DD-PBE0 on HSE06 geometries gives a Rh-for-Si substitution (Rh_Si) in zinc-blende silicon carbide (3C polytype, charge -1, spin 1, about Cs symmetry, nucleus: C with 3 Si at 1.84 to 1.87 Å and 1 Rh at 2.02 Å, 2.02 Å from the atom with the most spin, the higher in isotropic coupling's size of 2 such) (remark: the ground state is unsure) a ¹³C isotropic hyperfine parameter a_iso of 1.61 MHz, a b(¹³C) (where A∥ = a + 2b) of 4.64 MHz and a site spin magnetisation (Voronoi-cell integration) of 0.117 electrons.